* SrNiPdGa [R3m, #160]: r2SCAN meta-GGA width of the hyperbolic frequency range 0.34 eV, mean imaginary dielectric constant ε₂ due to interband transitions at wavelengths of 800 to 2500 nm 13
* La3Ga8Al3 [Immm, #71]: r2SCAN meta-GGA width of the hyperbolic frequency range 0.00 eV, mean imaginary dielectric constant ε₂ due to interband transitions at wavelengths of 800 to 2500 nm 62
* Ca3Pt2Ag [P4/mmm, #123]: r2SCAN meta-GGA width of the hyperbolic frequency range 0.00 eV, mean imaginary dielectric constant ε₂ due to interband transitions at wavelengths of 800 to 2500 nm 26
* HfBe2 [P6/mmm]: r2SCAN meta-GGA width of the hyperbolic frequency range 0.00 eV, mean imaginary dielectric constant ε₂ due to interband transitions at wavelengths of 800 to 2500 nm 21